Computed values

Q: What does PET-MAD-S 1.6 (machine-learned potential) give for Ge<sub>5</sub>Sn<sub>2</sub>C in #35?
A: The atomic volume is 22.3 Å^3/atom.

Task: estimate the MACE-MPA-0 (machine-learned potential) result for Ni<sub>2</sub>CuFe<sub>3</sub>Pd in #1.
Answer: atomic volume 12.3 Å^3/atom

Q: What does vdW-DF2 give for AlY<sub>3</sub>O in #166?
A: The atomic volume is 22.2 Å^3/atom.

Task: estimate the HSE06 result for Ga<sub>2</sub>AlInAs<sub>2</sub>P<sub>2</sub> in #6.
Answer: atomic volume 22.8 Å^3/atom